InAl6 (C2/m), (100) surface, 9.4 Å film by PBE+D2 -> electronic density of states near the Fermi level (within about 0.2 eV) 0.511 states/eV per atom
Mo₂CSi (No. 31) by DFT-PBEsol -> electronic density of states near the Fermi level (within about 0.2 eV) 0.586 states/eV per atom
PdNiGeSi (P21/m), (010) surface, 3.4 Å film by DFT-PBE -> electronic density of states near the Fermi level (within about 0.2 eV) 0.451 states/eV per atom
CoNiAl2 (P21), (100) surface, 13.7 Å film by WC -> electronic density of states near the Fermi level (within about 0.2 eV) 0.677 states/eV per atom
ScRu, (110) film, approximately 9 Å thick, with Hf on the outermost Sc sites by PBE+SOC (remark: doubtful: the average over energy may be far from the value at the Fermi level itself, and can even change the other way) -> electronic density of states near the Fermi level (within about 0.2 eV) 0.938 states/eV per atom
WMoReS₆ (No. 8) by rev-vdW-DF2 -> electronic density of states near the Fermi level (within about 0.2 eV) 0.484 states/eV per atom
Ni2AuSn (Fm-3m), (110) surface, 6.6 Å film by DFT-PBE -> electronic density of states near the Fermi level (within about 0.2 eV) 0.761 states/eV per atom
FeB-type zirconium monogermanide, (0 1 0) face, 7.9 Å thick film by DFT (LDA) -> electronic density of states near the Fermi level (within about 0.2 eV) 0.487 states/eV per atom